Calculated properties

Crystal & Case & Theory & Bond length from Cd to Cl [Å] & Shortest bond length from Cd to water [Å] & Longest bond length from Cd to water [Å] \\
\hline
[CdCl2(H2O)4] species in an aqueous medium & octahedral, singlet & B3LYP-D4/C-PCM with no outer waters & 2.510 & 2.442 & 2.455 \\